* clean (100) surface of germanium with p(2×2) ordering of buckled dimers, surface Ge atom (bonded to 3 Ge, and to N of the adsorbate; 0.5 Å below the adsorbate-free surface's top heavy atom; one of 2 alike) beside intact adsorbed Sn(NMe2)4, at a coverage of 0.78/nm²: r2SCAN on r2SCAN+rVV10 geometries (remark: at best metastable, as a reacted form is lower) ground-state Bader charge of Ge 0.32 e, Bader charge on Ge in the core-hole state, including the charge of the hole 0.11 e, initial-state Ge 3d5/2 CLS range over like atoms (max − min) 0.11 eV